NaAgGaAlO4 in Pc, monoclinic was studied in r²SCAN+rVV10, where its m*_DOS,e equals 0.38 m_e, its DOS effective mass md* for holes equals 2.71 m_e, its smallest vertical gap to the next band up among states near the conduction band edge equals 3.65 eV, its minimum directional electron effective mass equals 0.36 m_e, its heaviest principal electron mass equals 0.42 m_e and its magnitude of the exchange splitting of the conduction band edge equals 0.00 eV.
Within r2SCAN meta-GGA, AlSiO2N in Cc, monoclinic is found to have a m*_DOS,e of 0.46 m_e, a DOS effective mass md* for holes of 16.59 m_e, a smallest vertical gap to the next band up among states near the conduction band edge of 3.06 eV, a minimum directional electron effective mass of 0.45 m_e, a heaviest principal electron mass of 0.49 m_e and a magnitude of the exchange splitting of the conduction band edge of 0.00 eV.
SnP2O7 in P212121 was studied in a calculation of effective masses (r²SCAN on HSE06's structure, without spin-orbit coupling), where its m*_DOS,e equals 0.53 m_e, its DOS effective mass md* for holes equals 5.94 m_e, its mean hole effective mass mh* equals 5.85 m_e, its smallest vertical gap to the next band up among states near the conduction band edge equals 1.32 eV, its minimum directional electron effective mass equals 0.51 m_e and its heaviest principal electron mass equals 0.57 m_e.
Within r²SCAN+rVV10, without spin-orbit coupling, at 300 K, monoclinic arsenic selenide is found to have a m*_DOS,e of 2.82 m_e and a DOS effective mass md* for holes of 1.90 m_e.
Ca2InGa2GeSi2O12F in P2_1/m, monoclinic was studied in r2SCAN meta-GGA, where its m*_DOS,e equals 0.46 m_e, its DOS effective mass md* for holes equals 18.25 m_e, its smallest vertical gap to the next band up among states near the conduction band edge equals 1.51 eV, its minimum directional electron effective mass equals 0.41 m_e, its heaviest principal electron mass equals 0.54 m_e and its energy separation to the next conduction band at the CBM equals 1.66 eV.
Within r²SCAN+U, Tl2NiGeO6 in P2_1/c, monoclinic is found to have a m*_DOS,e of 0.19 m_e, a DOS effective mass md* for holes of 3.70 m_e, a smallest vertical gap to the next band up among states near the conduction band edge of 2.31 eV, a minimum directional electron effective mass of 0.20 m_e, a heaviest principal electron mass of 0.20 m_e and a magnitude of the exchange splitting of the conduction band edge of 0.00 eV.
Na3Li2SbO5 in C2/m, monoclinic was studied in r2SCAN meta-GGA, where its m*_DOS,e equals 0.43 m_e, its DOS effective mass md* for holes equals 16.16 m_e, its smallest vertical gap to the next band up among states near the conduction band edge equals 2.36 eV, its minimum directional electron effective mass equals 0.40 m_e, its heaviest principal electron mass equals 0.48 m_e and its magnitude of the exchange splitting of the conduction band edge equals 0.00 eV.
ScInS2 in R-3m was studied in r²SCAN+rVV10, without spin-orbit coupling, at 300 K, where its m*_DOS,e equals 1.90 m_e and its DOS effective mass md* for holes equals 0.39 m_e.
Mg2CdS3 in Cmc2_1, orthorhombic was studied in r2SCAN meta-GGA, where its m*_DOS,e equals 0.27 m_e, its DOS effective mass md* for holes equals 2.64 m_e, its smallest vertical gap to the next band up among states near the conduction band edge equals 1.18 eV, its minimum directional electron effective mass equals 0.27 m_e, its heaviest principal electron mass equals 0.29 m_e and its magnitude of the exchange splitting of the conduction band edge equals 0.00 eV.
Zn2InOF5 in Pmn2_1, orthorhombic was studied in r²SCAN+rVV10, where its m*_DOS,e equals 0.39 m_e, its DOS effective mass md* for holes equals 17.31 m_e, its smallest vertical gap to the next band up among states near the conduction band edge equals 1.86 eV, its minimum directional electron effective mass equals 0.39 m_e, its heaviest principal electron mass equals 0.41 m_e and its magnitude of the exchange splitting of the conduction band edge equals 0.00 eV.
double perovskite NiMnIn2O6 was studied in r²SCAN+U, where its m*_DOS,e equals 1.55 m_e, its DOS effective mass md* for holes equals 1.46 m_e, its smallest vertical gap to the next band up among states near the conduction band edge equals 0.18 eV, its minimum directional electron effective mass equals 1.04 m_e, its heaviest principal electron mass equals 3.14 m_e and its magnitude of the exchange splitting of the conduction band edge equals 0.48 eV.
Within r2SCAN meta-GGA, Sr2MgTeO6 in R-3m, rhombohedral is found to have a m*_DOS,e of 0.50 m_e, a DOS effective mass md* for holes of 2.13 m_e, a smallest vertical gap to the next band up among states near the conduction band edge of 0.84 eV, a minimum directional electron effective mass of 0.50 m_e, a heaviest principal electron mass of 0.53 m_e and a magnitude of the exchange splitting of the conduction band edge of 0.00 eV.
Ga(SeO4)F in C2/c, monoclinic was studied in a calculation of effective masses (r²SCAN on HSE06's structure, without spin-orbit coupling), where its m*_DOS,e equals 0.49 m_e, its DOS effective mass md* for holes equals 3.27 m_e, its mean hole effective mass mh* equals 3.39 m_e, its smallest vertical gap to the next band up among states near the conduction band edge equals 1.50 eV, its minimum directional electron effective mass equals 0.46 m_e and its heaviest principal electron mass equals 0.55 m_e.
As measured, SiO2 (amorphous) has an electron mass of 0.5 m_e (film, tunnelling effective mass, thermally grown thin oxide, Fowler-Nordheim tunnelling). Within r2SCAN meta-GGA, silica in P2_12_12_1, orthorhombic is found to have a m*_DOS,e of 0.56 m_e, a DOS effective mass md* for holes of 7.91 m_e, a smallest vertical gap to the next band up among states near the conduction band edge of 0.00 eV, a minimum directional electron effective mass of 0.54 m_e, a heaviest principal electron mass of 0.56 m_e and a magnitude of the exchange splitting of the conduction band edge of 0.00 eV.
ZrNb2WO4(AsO4)4 in P4 was studied in r²SCAN+rVV10, without spin-orbit coupling, at 300 K, where its m*_DOS,e equals 2.31 m_e and its DOS effective mass md* for holes equals 4.54 m_e.
Sn2OF2 in C2/m, monoclinic was studied in a calculation of effective masses (r²SCAN on HSE06's structure, without spin-orbit coupling), where its m*_DOS,e equals 1.87 m_e, its DOS effective mass md* for holes equals 3.25 m_e, its mean hole effective mass mh* equals 1.29 m_e, its smallest vertical gap to the next band up among states near the conduction band edge equals 0.15 eV, its minimum directional electron effective mass equals 0.82 m_e and its heaviest principal electron mass equals 1.83 m_e.
Within r2SCAN meta-GGA, Li5SbO5 in C2/m, monoclinic is found to have a m*_DOS,e of 0.56 m_e, a DOS effective mass md* for holes of 3.65 m_e, a smallest vertical gap to the next band up among states near the conduction band edge of 2.08 eV, a minimum directional electron effective mass of 0.50 m_e, a heaviest principal electron mass of 0.72 m_e and a magnitude of the exchange splitting of the conduction band edge of 0.00 eV.
sodium selenate in Cmcm, orthorhombic was studied in a calculation of effective masses (r²SCAN on HSE06's structure, without spin-orbit coupling), where its m*_DOS,e equals 0.54 m_e, its DOS effective mass md* for holes equals 4.06 m_e, its mean hole effective mass mh* equals 4.06 m_e, its smallest vertical gap to the next band up among states near the conduction band edge equals 1.66 eV, its minimum directional electron effective mass equals 0.51 m_e and its heaviest principal electron mass equals 0.58 m_e.
Li2InGeO3N in Pmn2_1, orthorhombic was studied in a calculation of effective masses (r²SCAN on HSE06's structure, without spin-orbit coupling), where its m*_DOS,e equals 0.31 m_e, its DOS effective mass md* for holes equals 6.39 m_e, its mean hole effective mass mh* equals 3.95 m_e, its smallest vertical gap to the next band up among states near the conduction band edge equals 2.02 eV, its minimum directional electron effective mass equals 0.28 m_e and its heaviest principal electron mass equals 0.40 m_e.
MnV4S8 in F-43m, cubic was studied in r2SCAN meta-GGA, where its m*_DOS,e equals 1.50 m_e, its DOS effective mass md* for holes equals 3.36 m_e, its smallest vertical gap to the next band up among states near the conduction band edge equals 0.00 eV, its minimum directional electron effective mass equals 2.12 m_e, its heaviest principal electron mass equals 2.12 m_e and its magnitude of the exchange splitting of the conduction band edge equals 0.10 eV.
Within r²SCAN+rVV10, without spin-orbit coupling, at 300 K, ScInSe2 in R-3m is found to have a m*_DOS,e of 2.63 m_e and a DOS effective mass md* for holes of 0.26 m_e.
Within r²SCAN+U, Tl2NiMnO6 in P21/c is found to have a m*_DOS,e of 0.20 m_e, a DOS effective mass md* for holes of 1.33 m_e, a smallest vertical gap to the next band up among states near the conduction band edge of 0.85 eV, a minimum directional electron effective mass of 0.30 m_e, a heaviest principal electron mass of 0.31 m_e and a magnitude of the exchange splitting of the conduction band edge of 0.05 eV.
Within a calculation of effective masses (r²SCAN on HSE06's structure, without spin-orbit coupling), bismuth pyrotitanate in Fd-3m, cubic is found to have a m*_DOS,e of 5.15 m_e, a DOS effective mass md* for holes of 19.72 m_e, a mean hole effective mass mh* of 3.93 m_e, a smallest vertical gap to the next band up among states near the conduction band edge of 0.00 eV, a minimum directional electron effective mass of 1.86 m_e and a heaviest principal electron mass of 1.86 m_e.
Within a calculation of effective masses (r²SCAN on HSE06's structure, without spin-orbit coupling), Ge2ON2 in Cmc21 is found to have a m*_DOS,e of 0.32 m_e, a DOS effective mass md* for holes of 4.07 m_e, a mean hole effective mass mh* of 2.66 m_e, a smallest vertical gap to the next band up among states near the conduction band edge of 2.01 eV, a minimum directional electron effective mass of 0.29 m_e and a heaviest principal electron mass of 0.35 m_e.